Simulation summary

When monoclinic Pb$_{2}$MgI$_{6}$ (#12) (+1.5% uniaxial strain along [010]) is calculated with r2SCAN+D3(BJ), the lowest ω$_{opt}$(Γ) (< 0 if imaginary) is 15.28 cm-1.